Na2NiIO6 (space group P1); r2SCANh; band gap calculated with the r2SCANh hybrid functional: 1.63 eV; minimum direct gap minus fundamental gap from r2SCANh: 0.14 eV
hexagonal FeCsGeO4 (space group No. 173); r2SCANh; band gap calculated with the r2SCANh hybrid functional: 4.09 eV; minimum direct gap minus fundamental gap from r2SCANh: 0.11 eV